GFN1-xTB (tight binding) run on tetragonal AsGa3P2 (#119) finished: minimum optical phonon frequency ω_min at the Γ point (imaginary modes negative) = 70.60 cm⁻¹
LDA run on rhombohedral F6PbZn (#148) finished: computed lowest direct band-gap energy E_dir = 1.222 eV
MACE-MPA-0 (machine-learned potential) run on hexagonal AuCu6Ge (#187) finished: elastic stiffness coefficient c44 = 31.71 GPa, Poisson's ratio from the Hill-averaged bulk and shear moduli = 0.371, polycrystalline longitudinal elastic wave velocity v_l = 4.228 km s⁻¹, transverse elastic wave velocity in the polycrystal = 1.913 km s⁻¹, Debye temperature (elastic) = 271.2 K
r2SCAN+SOC run on La2AgIn3 (P3m1), at 6 GPa finished: volume per atom = 25.5 Å³/atom
PET-OMat-S (machine-learned potential) run on orthorhombic Nb2P4TaW (#42) finished: bulk modulus = 195 GPa
r2SCAN run on orthorhombic ordered W0.75Mo0.25C (#38) finished: electron-phonon resistivity at 300 K = 12.0 micro-ohm cm
HSE06+D3(BJ) run on Ge3S3SeTe2 (P31m) finished: computed electronic band gap = 0.00 eV
LDA run on Sc3SbTe2 (Immm) (remark: doubtful: it includes the strain energy of another functional's geometry) finished: formation energy = -1.14 eV per atom
PBEsol run on monoclinic ordered AgInZrTe2.5Se0.5 (#6) finished: formation energy = -0.54 eV per atom
AM05 run on cubic CCdY3 (#221), constrained to the MgY3C lattice (remark: doubtful: the average over energy may be far from the value at the Fermi level itself, and can even change the other way) finished: density of states N(E) averaged over approximately E_F ± 0.2 eV = 1.421 states/eV per atom
PBEsol run on trigonal B2In2NSb3 (#156) finished: density of states N(E) averaged over approximately E_F ± 0.2 eV = 0.197 states/eV per atom
AM05 run on Mg6IrRh2 (P-3m1) finished: density of states N(E) averaged over approximately E_F ± 0.2 eV = 0.326 states/eV per atom